Computed values

- intermetallic TaIr$_{2}$Cu (space group No. 139): revTPSS (remark: doubtful: it includes the strain energy of another functional's geometry) E$_{f}$ -0.42 eV atom⁻¹
- palladium nickel silicide PdNiSi$_{2}$ (space group No. 25): vdW-DF2 E$_{f}$ -0.09 eV atom⁻¹